Calculated properties

1. tetragonal Ti3SrBa2O9 [P4mm, No. 99], +0.8% equibiaxial strain in (001): LDA strain normal to the (001) plane -0.716 %
2. tetragonal In4Ag3 [I4/mmm, No. 139], -1.5% equibiaxial strain in (001): LDA strain normal to the (001) plane 1.702 %
3. tetragonal CoLa2O4 [I4/mmm, No. 139], +1% equibiaxial strain in (001): PBEsol strain normal to the (001) plane -0.810 %
4. CsKH2F4 [I422], +0.8% biaxial strain in the (001) plane: PBEsol strain normal to the (001) plane -0.560 %